Computed values

Crystal & Symmetry & Functional & Result \\
\hline
monoclinic Ag$_6$Te$_2$Se & C2/c & r2SCAN+rVV10 & states at the Fermi level per eV per atom of its element (Ag 4d) 0.004; states at the Fermi level per eV per atom of its element (Te 5s) 0.001; states at the Fermi level per eV per atom of its element (Te 5p) 0.041; states at the Fermi level per eV per atom of its element (Se 4p) 0.017 \\
hexagonal Ta$_4$SnGeC$_2$ & P-6m2 & r²SCAN & states at the Fermi level per eV per atom of its element (Ta 5d) 0.52; states at the Fermi level per eV per atom of its element (Sn 5s) 0.039; states at the Fermi level per eV per atom of its element (Sn 5p) 0.19; states at the Fermi level per eV per atom of its element (Ge 4s) 0.028; states at the Fermi level per eV per atom of its element (Ge 4p) 0.14; states at the Fermi level per eV per atom of its element (C 2p) 0.091 \\
monoclinic AgNiTe$_4$ & P2/m & r2SCAN+rVV10 & states at the Fermi level per eV per atom of its element (Ag 4d) 0.14; states at the Fermi level per eV per atom of its element (Ni 3d) 0.47; states at the Fermi level per eV per atom of its element (Te 5s) 0.021; states at the Fermi level per eV per atom of its element (Te 5p) 0.52 \\
LaNiRhGaSb & P4/nmm & r²SCAN & states at the Fermi level per eV per atom of its element (La 5d) 0.74; states at the Fermi level per eV per atom of its element (La 4f) 0.072; states at the Fermi level per eV per atom of its element (Ni 3d) 0.46; states at the Fermi level per eV per atom of its element (Rh 4d) 0.78; states at the Fermi level per eV per atom of its element (Ga 4s) 0.024; states at the Fermi level per eV per atom of its element (Ga 4p) 0.41 \\
hexagonal Sc$_2$AsS & P6$_3$/mmc & r²SCAN & states at the Fermi level per eV per atom of its element (Sc 3d) 0.83; states at the Fermi level per eV per atom of its element (As 4s) 0.002; states at the Fermi level per eV per atom of its element (As 4p) 0.055; states at the Fermi level per eV per atom of its element (S 3p) 0.046 \\
tetragonal MgAg$_2$Ga & P4/mmm & r²SCAN & states at the Fermi level per eV per atom of its element (Ag 4d) 0.040; states at the Fermi level per eV per atom of its element (Ga 4s) 0.13; states at the Fermi level per eV per atom of its element (Ga 4p) 0.40 \\
monoclinic Bi$_2$NiRhO$_8$ & P2/m & r2SCAN+U & states at the Fermi level per eV per atom of its element (Bi 6s) 0.003; states at the Fermi level per eV per atom of its element (Bi 6p) 0.010; states at the Fermi level per eV per atom of its element (Ni 3d) 0.027; states at the Fermi level per eV per atom of its element (Rh 4d) 0.99; states at the Fermi level per eV per atom of its element (O 2p) 0.10 \\
hexagonal Ni$_7$Ge$_4$ & P-6m2 & r²SCAN & states at the Fermi level per eV per atom of its element (Ni 3d) 0.72; states at the Fermi level per eV per atom of its element (Ge 4s) 0.045; states at the Fermi level per eV per atom of its element (Ge 4p) 0.36 \\